[PET-OMAD-S (machine-learned potential)] beta1-NiZn, -2.4% biaxial strain in the (001) plane, other dimensions held (remark: without LO-TO splitting): highest zone-center phonon frequency = 294 cm⁻¹
[PBEsol] C₅Si (P3m1, No. 156), -0.75% biaxial strain in the (0001) plane (remark: without LO-TO splitting): highest zone-center phonon frequency = 1235 cm⁻¹